Computed values

compound & system & functional & energy relative to the unstrained cell [meV/atom] & uniaxial stress, positive in tension [GPa] \\
\hline
brookite TiO2 & [001] axis strained by +1.6%, remaining dimensions unchanged & PET-OMat-S+D3(BJ) (machine-learned potential) & 2.383 & 4.361 \\